Computed values

Compound	Symmetry	Case	Theory	Remark	Result
Zr2FeCu3	R-3m	on the lattice of Zr2FePt3	optB86b-vdW	-	density of states within about 0.2 eV of the Fermi energy 1.237 states/eV per atom; spin polarization near the Fermi level -24.42 %; maximum spin magnetic moment on a single atom 2.030 μB
WReS₄	R3m	-	PBE+D3(BJ)	-	density of states within about 0.2 eV of the Fermi energy 0.654 states/eV per atom
Ba2ZrTiO6	Fm-3m	-1.6% biaxial strain in the (110) plane	DFT-PBEsol	-	volume 13.2 A^3/atom
ZrNb₂CN₂	P3m1	-	DFT (LDA)	-	density of states within about 0.2 eV of the Fermi energy 0.413 states/eV per atom
Y3Ga2AlN6	Cm	-	DFT-PBE	doubtful: it includes the strain energy of another functional's geometry	heat of formation -0.97 eV per atom
ordered InSe₀.₂₅S₀.₇₅	P3m1	-	PBE+D3(BJ)	without LO-TO splitting	highest Γ-point phonon frequency 281 cm⁻¹
BNbC₂	R3m	-	DFT-PBE	-	volume 10.3 A^3/atom
Sc₂Zn₂CP₂	P6̄m2	-	PET-OMAD-S (machine-learned potential)	-	min. optical phonon freq. at Γ (imag. as negative) 96.09 cm⁻¹
Zr6SiGeO16	C2	on the lattice of Zr6TiGeO16	DFT-PBE	doubtful	me* 1.67 m_e
Ga₃PAs₂	Cc	(010) in-plane biaxial strain of +1.5%	GLLB-SC	-	mh* (harmonic average over directions) 0.154 m_e
GePb₂C₂	R3m	-	rev-vdW-DF2	-	volume 19.1 A^3/atom
FeCo₂	R3m	(101̄0) plane strained biaxially by +3%, remaining dimensions unchanged	EAM (force field)	-	strain energy per atom 23.88 meV atom⁻¹; mean in-plane normal stress in the tension-positive convention 9.964 GPa